We ran r2SCAN on LiCa$_3$Al$_6$O$_{12}$ (P6$_3$mc) and found that its E$_f$ is -3.09 eV/atom.

We ran PBEsol on BaAl2Ge2 (I4/mmm) and found that its rigidity modulus is 26 GPa and its Young's modulus is 67 GPa.

We ran r2SCAN on AlSbO$_4$ (I4$_1$md) and found that its density is 5.76 g/cm^3, its E$_{compound}$ − E$_{competing}$ phases is -110 meV/atom and its E$_{coh}$ is 5.23 eV/atom.

When RbB2PO6 (I41/acd) is calculated with HSE06, the calculated band gap is 7.57 eV.